Calculated properties

monoclinic Ga2AlP2N in No. 8; TASK; hole effective mass mh* harmonically averaged over directions 0.473 m_e
rhombohedral ordered Ga0.25Al0.75N in No. 160; PBEsol; average volume per atom 10.7 Å^3/atom
ScZr3O in Pm-3m; r²SCAN; DOS within ~0.2 eV of EF 1.004 states/eV per atom; G_VRH 61.82 GPa; Young's modulus (Voigt–Reuss–Hill average) 158.2 GPa; C11 181.3 GPa; C12 88.88 GPa; C44 75.12 GPa
orthorhombic La2NiSn3 in No. 25; HSE06; average volume per atom 26.8 Å^3/atom